Simulation summary

compound  system  theory  remark  lower bound on log₁₀(r_Cu(111)/r_Si3N4) for hydroxylated Si3N4 at 150 °C  lower bound on log₁₀(r_Cu(111)/r_Si3N4) for hydroxylated Si3N4 at 250 °C  lower bound on log₁₀(r_Cu(111)/r_Si3N4) for hydroxylated Si3N4 at 350 °C  log₁₀ of uptake rate on Cu(111) over hydroxylated Si3N4 (upper limit, 150 °C)  log₁₀ of uptake rate on Cu(111) over hydroxylated Si3N4 (upper limit, 250 °C)  log₁₀ of uptake rate on Cu(111) over hydroxylated Si3N4 (upper limit, 350 °C)
bare Cu(111) versus β-Si3N4(0001) with 6.0 OH and 6.0 NH per nm²  initial uptake of methoxo(methyl)bis(methylcyclopentadienyl)hafnium with no inhibitor, precursor pressure of 10 Pa  transition-state theory on optB88-vdW//r2SCAN+rVV10 (no better than guessing on published processes)  r2SCAN+rVV10 missed its lab check on sticking probabilities; first steps on ideal surfaces, not a film's selectivity; the limits are for a further step that takes 1 s or no time; the slab has a lower form; this approach missed its lab check on selectivity; uptake on Cu(111) may be too high; uptake on hydroxylated Si3N4 may be too low  -9.1  -7.7  -6.8  -0.9  -1.1  -1.2